Simulation summary

| compound | system | method | remark | log10[R(H/SiGe)/R(SiO2)] at T = 400 °C | log10[R(H/SiGe)/R(SiO2)] at T = 500 °C | log10[R(H/SiGe)/R(SiO2)] at T = 600 °C |
|---|---|---|---|---|---|---|
| Si0.5Ge0.5(100)-(2×1) with one H on each dimer atom versus amorphous SiO2 with 4.1 OH per nm² | initial uptake of SiH3Cl with no inhibitor, precursor partial pressure 10 Pa | transition-state theory on ωB97M-V//r2SCAN+rVV10 (no better than guessing on published processes) | r2SCAN+rVV10 missed its lab check on sticking probabilities; first steps on ideal surfaces, not a film's selectivity; one patch of a glass that a learned potential made; the slab has a lower form; this approach missed its lab check on selectivity | -6.6 | -5.5 | -4.7 |